DFT results

GGA-PBEsol run on tetragonal GdO4Sb in I4_1/a, No. 88 finished: enthalpy of formation = -2.37 eV per atom